Task: estimate the ωB97M-V//ωB97X-D3(BJ) result for the gas-phase ion-pair formation e⁻ + AsH2(OSiMe3) → AsH(OSiMe3)⁺ + H⁻ + e⁻ (remark: not checked against measurements).
Answer: reaction threshold energy from thermochemistry at 0 K 9.74 eV

Q: What does harmonic transition-state theory on optB88-vdW//rev-vdW-DF2 give for the decomposition C$_{2}$H$_{6}$* → C$_{2}$H$_{5}$* + H* over Al-terminated γ-TiAl(110) (remark: the same calculation in rev-vdW-DF2 missed its lab check on barriers)?
A: The log10(k$_{f}$/s⁻¹) at 200 °C is -3.2, the log10(k$_{f}$/s⁻¹) at 300 °C is -0.7, the log10(k$_{f}$/s⁻¹) at 400 °C is 1.1 and the log10 γ at 300 °C, γ = reaction probability per gas-surface collision is -12.6.

Task: estimate the HSE06 on r²SCAN geometries result for an O atom (bonded to 2 In and 1 Zn; 2.64 Å from the defect) at an O vacancy holding two H (charge 0; as two H on metals; the missing O was bonded to 1 Ga and 3 Zn; nearest metals Zn at 1.7 Å, Zn at 1.9 Å, Zn at 2.5 Å, Ga at 3.1 Å and In at 3.4 Å) in amorphous InGaZnO4 (remark: such values missed their lab check; a learned potential made the glass).
Answer: nuclear quadrupole coupling constant C_Q of ¹⁷O 5.20 MHz

Task: estimate the r²SCAN+rVV10 result for a free-standing (100) film of 8 cation layers cut from α-PbO2-type (Pbcn) GeO2 (indexed on a 4.3 × 5.3 × 4.8 Å cell, bare) (remark: this method missed its lab check).
Answer: relative change in interlayer spacing from the bulk value for cation layers 1 and 2 (layer 1 at the surface, mean of the two faces) -1.7 %, relative change in interlayer spacing from the bulk value for cation layers 2 and 3 (layer 1 at the surface, mean of the two faces) -0.2 %, relative change in interlayer spacing from the bulk value for cation layers 3 and 4 (layer 1 at the surface, mean of the two faces) 0.1 % and relative change in interlayer spacing from the bulk value for cation layers 4 and 5 (layer 1 at the surface, mean of the two faces) 0.0 %

Q: What does PBEsol + defect scattering theory give for substitutional Sc (Sc$_{\mathrm{Ta}}$) in Ta (Im-3m)?
A: The dρ_0/dc (c → 0) is 2.26 μΩ cm per at.%.

Task: estimate the HSE result for a Si antisite on the Hf site (Si$_{\mathrm{Hf}}$) in zircon-type HfSiO$_{4}$ (charge -1, spin 1/2, about C1 symmetry, nucleus: O with 1 Si at 1.59 Å and 1 Hf at 2.08 Å, 2.7 Å from the atom with the most spin).
Answer: Fermi contact hyperfine coupling a$_{iso}$ of ¹⁷O -55.6 MHz, ¹⁷O anisotropic HFCC A$_{aniso}$ (A∥ = A$_{iso}$ + 2A_aniso) -5.02 MHz, eQV_zz/h at the ¹⁷O nucleus -2.66 MHz, asymmetry parameter η 0.31, N↑ − N↓ in the atom's Voronoi cell 0.049 electrons and site-projected net spin of s character (PAW sphere) 0.006 electrons

Task: estimate the PBEsol + a wind-force scattering model result for the jump of one solute Fe atom into a neighboring Mo vacancy in Mo (Im-3m) (2.73 Å jump with fractional vector 0.5, 0.5, 0.5) (remark: the same calculation in r2SCAN missed its lab check; the calculated sign isn't robust; its sign is often wrong in transition metals).
Answer: electron-wind coefficient K = Z*$_{wind}$ ρ for current along the jump (negative for a push along the electron flow) -20 μΩ cm

Q: What does HISS give for Be on Al's site next to a vacancy of Al in wurtzite AlN (P63mc) (net spin 1 μB at charge +1 and 0 μB at charge 0, in a metastable form at charge 0) (remark: the same atoms are lower as another defect; such values missed their lab check)?
A: The energy released on relaxing charge state +1 from the equilibrium geometry of charge state 0 to its own is 0.89 eV, the Huang–Rhys factor in charge state +1, starting from the geometry of charge state 0 is 13, the effective mode energy in charge state +1, one-dimensional +1/0 configuration coordinate is 60 meV, the energy released on relaxing charge state 0 from the equilibrium geometry of charge state +1 to its own is 0.93 eV, the Huang–Rhys factor in charge state 0, starting from the geometry of charge state +1 is 13 and the effective mode energy in charge state 0, one-dimensional +1/0 configuration coordinate is 64 meV.

Task: estimate the ωB97M-V//ωB97X-D3(BJ) result for the gas-phase dissociative ionization e⁻ + Pt(CO)2(CNMe) → Pt(CO)2 + CNMe⁺ + 2 e⁻ (CNMe: methyl isocyanide) (remark: not checked against measurements).
Answer: reaction threshold energy from thermochemistry at 0 K 12.57 eV

Task: estimate the PBE0-D3(BJ)/SMD//B3LYP-D4 result for the wet-chemical oxidation of SiGeSn by aqueous H$_{2}$O$_{2}$ as modeled at the Si-Si bond of the Si(SiH$_{3}$)(SnH$_{3}$)(OH)-SiH$_{3}$ cluster (+3 explicit H2O, 1 M etchant, 1-step oxidation) (remark: this method missed its lab check; a lower path may exist).
Answer: ΔG‡(25 °C, largest rise from reactants or any earlier minimum) 118.3 kJ mol⁻¹ and log10 k (Eyring, per bond, k in s⁻¹, 25 °C, 1 M etchant) -7.9

Q: What does GGA-PBEsol give for LiCu2Si (Fm-3m) (remark: not checked against measurements)?
A: The specific Sharvin conductance, (001) plane is 0.824 ×10¹⁵ S/m², the specific Sharvin conductance, (110) plane is 0.824 ×10¹⁵ S/m², the specific Sharvin conductance, (111) plane is 0.844 ×10¹⁵ S/m² and the ⟨G/A⟩ in the ballistic limit, averaged over all plane normals is 0.831 ×10¹⁵ S/m².

Task: estimate the a collision-limit estimate on r²SCAN-D4//PBE0-D3(BJ) result for the gas-phase reaction CH2F2 → CHF2 + H (remark: not checked against measurements).
Answer: log10(k∞,max/s⁻¹) at 200 °C -27.0, log10(k∞,max/s⁻¹) at 300 °C -19.3 and log10(k∞,max/s⁻¹) at 400 °C -13.8

Task: estimate the r²SCAN+rVV10 result for a full inhibitor layer of aniline (bound by aniline + OH* → C6H6N* + H2O) on a-Al$_{2}$O$_{3}$ (7.2 OH/nm²) (4.5 molecules per nm² in a 1.11 nm² surface cell) (remark: one patch of a glass that a learned potential made; the full layer is unfavourable at 200 °C and 100 Pa; the slab has a lower form).
Answer: mean N-Al bond length to the surface 1.93 Å, mean Bader charge summed over the atoms of a molecule's largest adsorbed fragment -0.83 e and Δμ$_{z}$ of the cell relative to the uninhibited surface, with z along the outward normal and positive meaning positive end outward -0.28 e Å

Task: estimate the ωB97M-V//ωB97X-D3(BJ) result for the gas-phase dissociation MoCpH2⁻ → MoH2⁻ + Cp (remark: not checked against measurements).
Answer: ΔE of dissociation at 0 K 3.59 eV

Q: What does r²SCAN+rVV10//rev-vdW-DF2 give for the reaction NO* → N* + O* on Al-terminated Al3Ta(110) (remark: the same calculation in rev-vdW-DF2 missed its lab check)?
A: The E$_{a}$ from the adsorbed reactant is 0.33 eV.

Task: estimate the PBEsol on HSE06 geometries result for the model's 48 As atoms bonded to four Ga in the GaAs in a stack of Al$_{2}$O$_{3}$/Ga-terminated GaAs(001) (remark: atoms' shifts narrowly missed their lab check; one small model of the interface).
Answer: mean initial-state As 3d binding energy shift relative to the average in the GaAs interior -0.03 eV, minimum arsenic 3d binding energy shift excluding final-state effects, measured from the average line inside the GaAs -0.40 eV and highest initial-state As 3d binding-energy shift ΔE$_{B}$, measured from the mean peak position inside the GaAs 0.13 eV

Task: estimate the HSE06 on r²SCAN geometries (VASP) result for As on Ga's site at the intrinsic stacking fault on (111) in GaP (F-43m) (charge 0, relative to its site in the bulk) (remark: not checked against measurements).
Answer: relative energy of the site with local hexagonal stacking 0.4 Å from the fault midplane on the cation-face side -0.183 eV and segregation energy E$_{seg}$ (negative if favourable) in locally hexagonal stacking, 2.8 Å from the fault centre on the anion-face side -0.041 eV

Q: What does PBE0-D3(BJ)//ωB97X-D3(BJ) give for gas-phase negative ion formation via e⁻ + IrOF → IrO⁻ + F (remark: not checked against measurements)?
A: The reaction threshold energy from thermochemistry at 0 K is 3.03 eV.

Q: What does scalar-relativistic PBE0 give for a two-atom system of uncharged V and Mn in free space (lowest state identified, atoms colliding head-on, vs. initial relative kinetic energy) (remark: not checked against measurements)?
A: The r$_{min}$ at 1000 eV is 0.507 Å and the r$_{min}$ at 3000 eV is 0.3413 Å.

Task: estimate the RPBE//r²SCAN+rVV10 result for the reaction AlBr* + F* + SiBr4(g) → AlBr2* + SiFBr3(g) at the added Al atom (originally bonded to 5 F) on α-AlF$_{3}$ (01-12) surface with one additional AlF$_{3}$ unit on it (surface unit cell of 1.92 nm²) (remark: not checked against measurements; a state may be metastable).
Answer: ΔE$_{rxn}$ for the ligand-uptake step 0.11 eV

Q: What does r²SCAN give for wurtzite GaN doped with 41.7% Sc on the cation sites (biaxially strained (0%) (0001) film, single Ga$_{28}$Sc$_{20}$N$_{48}$ SQS, coherent polarization reversal through the layered hexagonal phase)?
A: The half of the polarisation reversal 2P_s along the c-axis is 111.9 μC cm⁻².

Task: estimate the rev-vdW-DF2 result for SiHF$_{2}$ on Ru(0001).
Answer: net adsorbate charge (Bader partitioning of the electron density) 0.04 e, Δφ on adsorption at 1.02 nm² per adsorbate 0.39 eV and highest adsorbate normal-mode frequency (harmonic approximation) 1771 1/cm

Task: estimate the ωB97X-D3(BJ) result for gaseous GeF4(NHMe2) (name: (dimethylamine)tetrafluorogermanium).
Answer: θ$_{max}$(F–Ge–N) 180 degrees

Task: estimate the ωB97M-V on a saddle from the learned potential OrbMol-v2 result for the gas-phase reaction Si(CH3)2(N(CH3)2)2 + Si(NH2)4 → Si(CH3)2(NH2)(N(CH3)2) + Si(NH2)3(N(CH3)2) (second reactant: a molecular model of an amino group; surface modeled: silicon nitride) (remark: not checked against measurements; DFT didn't confirm this saddle).
Answer: E$_{el}$(TS) − E$_{el}$(separated reactants) for singlet step 2 of 2 92.9 kJ mol⁻¹

Q: What does r²SCAN+rVV10//rev-vdW-DF2 give for the reaction H2* → 2 H* on Al/Sc-terminated Al3Sc(111) precovered with 13.8 N per nm² (1.16 nm² cell) (remark: the same calculation in rev-vdW-DF2 missed its lab check on clean surfaces' barriers; the surface itself rearranges; counts from the reactant's rearranged layer; the layer is metastable)?
A: The E$_{TS}$ relative to the gas-phase reactant is 0.54 eV.

Q: What does HSE give for an O vacancy holding one H in amorphous In-Ga-Zn oxide (In:Ga:Zn = 4:2:3) (mean over 3 sites with 1 In + 1 Ga + 1 Zn around the site, Fermi level at the conduction band minimum, against ½O2 and ½H2) (remark: a learned potential made the glass; not checked against measurements; some of its traps are shallow in r2SCAN, and may ionise in a larger cell)?
A: The formation energy in charge state -1 is 4.60 eV.

Q: What does r²SCAN+rVV10 give for the reaction HCOOH → O2CH* + H* (by O-H scission) on amorphous HfO2 with 6.7 OH per nm² (1.19 nm² cell) (remark: not checked against measurements; one patch of a glass that a learned potential made; other bonds change too)?
A: The E(adsorbed products) − E(separated reactants) is -1.55 eV.

Task: estimate the RPBE//rev-vdW-DF2 result for Al(CH$_{3}$)Cl$_{2}$ adsorbed on the Al-terminated RuAl(100) surface (remark: the same calculation in rev-vdW-DF2 missed its lab check).
Answer: binding energy to the surface (negative if bound) -1.35 eV and formation energy ΔE$_{f}$ with respect to solid aluminum and gaseous CH$_{4}$, HCl and H$_{2}$ -2.77 eV

Q: What does ωB97M-V//ωB97X-D3(BJ) give for gas-phase negative ion formation via e⁻ + ZrOCl → ZrO + Cl⁻ (remark: not checked against measurements; a ground state's spin is unsure; spin-contaminated)?
A: The reaction threshold energy from thermochemistry at 0 K is 1.23 eV.

Task: estimate the RPBE//rev-vdW-DF2 result for W(CO)$_{4}$* dissociation into W(CO)$_{3}$* and CO* on W(110) (remark: the barrier may be far too high, as the path may not begin at the reactant's lowest pose).
Answer: E$_{a}$ from the adsorbed reactant 0.68 eV

Q: What does r²SCAN give for the osmium vacancy at the silicon-terminated (111) face of OsSi in the CsCl structure (without reconstruction, thermodynamically most stable termination) (remark: not checked against measurements; uses lower magnetic states in which it wasn't relaxed; this ideal face wouldn't be stable in equilibrium)?
A: The effective formation energy E$_{f}$,eff at T = 300 °C, referenced to the stoichiometric bulk is 0.41 eV.

Task: estimate the PBE0-D3(BJ) result for the gas-phase reaction SiH3(NEt2) + NH3 → SiH3(NH2) + HNEt2 (remark: not checked against measurements).
Answer: enthalpy of reaction at 298 K -2.5 kJ mol⁻¹ and reaction entropy at 298 K and 1 bar 16 J/(mol K)